First-principles data

With PET-OMAD-S (machine-learned potential), we obtain for Ca2Ag (I4/mcm, tetragonal) a B0 of 30 GPa. Calculations on a Co atom occupying a Ni lattice site in ScRhNiZn (F-43m, cubic) (site fraction 1/8) with r²SCAN+rVV10 (remark: doubtful) yield a D(E) averaged from about 0.4 eV below to about 0.4 eV above EF of 0.320 states/eV per atom. Calculations on NiAs-type NbS with HSE yield a D(E) averaged from about 0.4 eV below to about 0.4 eV above EF of 0.503 states/eV per atom. With r²SCAN, we obtain for the (010) surface of Zr2ZnSi (Amm2) (9.5 Å film) a γ_surf of 2.21 J/m2. With rVV10, we obtain for a two-dimensional structure of HfZr3S8 (R-3m, rhombohedral) (1L nanosheet) an electron affinity of 5.34 eV. With r²SCAN, we obtain for a neutral vacancy on the vanadium sublattice in Cr2MoVO6 (R3, rhombohedral) (40-atom supercell, elemental reference states) (remark: doubtful: it includes the strain energy of another functional's geometry) an E_form of 3.61 eV. With GGA-PBEsol, we obtain for a (100)-oriented In6GaSn2 surface (C2/m, monoclinic) (12.4 Å thick) a mean distance to the closest neighbouring atom of 3.110 angstrom, a film thickness (nucleus to nucleus) of 10.63 angstrom and a minimum distance between any two atoms of 3.002 angstrom. Calculations on 1T-TiSe2 with GGA-PBEsol yield a D(E) averaged from about 0.4 eV below to about 0.4 eV above EF of 0.360 states/eV per atom. Calculations on the (110) surface of Ir3PtAl4 (P4/mmm) (4.1 Å film) with MS-PBEl (remark: doubtful: it includes the strain energy of another functional's geometry) yield a γ_surf of 2.38 J/m2. With GGA-PBEsol, we obtain for a (110)-oriented YScIn2N4 surface (P4mm, tetragonal) (11.7 Å thick) an electron affinity of 3.20 eV. Calculations on a two-dimensional structure of HfZrTi2Se8 with r²SCAN yield an IP of 5.65 eV. With DSH, we obtain for a neutral vacancy on the Ti sublattice in Na2TiTeO6 (R3, rhombohedral) (40 atoms/cell) a theoretical E_gap (HOMO-LUMO) of 0.000 eV, a M_tot per cell of 4 Bohr magnetons and a highest spin magnetic moment among all atomic sites of 0.753 Bohr magnetons.